Simulation summary

| compound | symmetry | method | remark | result |
|---|---|---|---|---|
| Li2N3Br | P4/mbm | DFT-r2SCAN | doubtful | directionally averaged hole effective mass (harmonic mean) 0.950 m0 |
| francium cesium potassium bromide (FrCs2K3Br6) | No. 12 | DFT-PBEsol | - | directionally averaged hole effective mass (harmonic mean) 1.376 m0; GH 6.54 GPa; Hill-averaged Young's modulus 16.89 GPa; maximum zone-centre vibrational frequency of the computational cell 115.7 cm^-1; ΔH_mix relative to FrKBr2 (R-3m) and CsKBr2 (R-3m) 0.360 meV atom⁻¹; Poisson's ratio (Hill) 0.292 |